compound & symmetry & case & method & result \\
\hline
Ce2Pt2CdPb & #8 & - & MACE-MPA-0 (machine-learned potential) & mean atomic volume 24.7 A^3/atom \\
Sn2GeSi & #6 & - & PBE+D3 & ΔEf 0.11 eV/atom \\
Ga3P2N & #36 & - & PET-OMAD-S (machine-learned potential) & mean atomic volume 16.6 A^3/atom \\
LaInSb & #109 & at 1.5 gigapascals & DFT (PBE) & volumetric strain -3.080 % \\